Calculated properties

Task: estimate the DFT (PBEsol) result for GaAl₆Sb₇ in I-4m2, tetragonal (-0.5% equibiaxial strain in (001)).
Answer: strain normal to the (001) plane 0.497 %